First-principles data

optB88-vdW//rev-vdW-DF2 gives MoOCl$_{4}$ on Mo(110) with 10.7 preadsorbed H atoms per nm² (in-plane cell area 1.12 nm²) (remark: the same calculation in rev-vdW-DF2 missed its lab check on clean surfaces; an adsorbed state may be short-lived; it may split as it lands) an adsorption energy (negative if bound) of -4.37 eV and a change in adsorption energy from the clean surface (positive if weaker) of 1.61 eV.
GGA-PBEsol gives a substitutional P dopant (PAl) in Al [Fm-3m, No. 225] (remark: not checked against measurements) a formation energy relative to that of P's most stable site of 0.00 eV.
ωB97M-V//ωB97X-D3(BJ) predicts that the gas-phase dissociative electron attachment e⁻ + MoMe3 → MoMe2⁻ + CH3 (remark: not checked against measurements; a ground state's spin is unsure) has a thermochemical threshold energy at 0 K of 1.98 eV.
r2SCAN-D4//ωB97X-D3(BJ) gives the gas-phase dissociation CHClI → CClI + H (remark: not checked against measurements) a bond dissociation energy at 0 K of 3.84 eV.
harmonic transition-state theory on optB88-vdW//rev-vdW-DF2 gives the dissociation of adsorbed SiN(CH$_{3}$)$_{2}$ into adsorbed N(CH$_{3}$)$_{2}$ and Si on Co/Si-terminated CoSi(100) (remark: the same calculation in rev-vdW-DF2 missed its lab check on barriers; no saddle was found on the path) a log10 of the forward rate constant in s⁻¹ (200 °C) of 11.5, a log10 of the forward rate constant in s⁻¹ (300 °C) of 12.0, a log10 of the forward rate constant in s⁻¹ (400 °C) of 12.4 and a log10 of the backward rate constant in s⁻¹ (300 °C, per site at unit coverages) of 10.0.
a collision-limit estimate on PBE0-D3(BJ) predicts that the gas-phase reaction BMe2(CH2SiMe3) → BMe2 + CH2SiMe3 (remark: not checked against measurements) has a log10 of an upper bound on the high-pressure rate constant in s⁻¹ (200 °C) of -26.8, a log10 of an upper bound on the high-pressure rate constant in s⁻¹ (300 °C) of -18.5 and a log10 of an upper bound on the high-pressure rate constant in s⁻¹ (400 °C) of -12.7.
r2SCAN+rVV10 gives the reaction [C4H9S]* + MoO2Cl2 → Cl* + [C4H9S]MoO2Cl at a full inhibitor layer of butanethiol (bound by BuSH + OH* → C4H9S* + H2O; 3.1 per nm²) on non-crystalline Ta$_{2}$O$_{5}$ with 4.7 surface OH groups per square nanometer (A = 1.27 nm² per cell) (remark: not checked against measurements; one patch of a glass that a learned potential made; the slab has a lower form) a reaction energy (from the separated reactants to the adsorbed products) of -1.17 eV and a reaction energy (from the separated reactants to the separated products) of -0.01 eV.
HSE06-D3(BJ)//r2SCAN+rVV10 predicts that MoF6 adsorbed on β-Si3N4(0001) with 6.0 OH and 6.0 NH per nm² (1.50 nm² cell) (remark: not checked against measurements; includes a surface proton's move; the slab has a lower form) has a molecular adsorption energy (negative if bound) of -0.59 eV.